Calculated properties

CdBeO2 (No. 26) by M06-SX (remark: doubtful: the cell isn't fully relaxed) -> calculated band gap 3.01 eV